First-principles data

## MgAl2SnO6 [P-3m1, trigonal], at 3 GPa
rev-vdW-DF2 results
strong optical absorption onset E_onset at 10 μm⁻¹: 4.709 eV
spectral reflectance at 589 nm: 9.480 %
n(589 nm): 1.873
k (589 nm): 0.147
n(193 nm): 2.112
k (193 nm): 0.326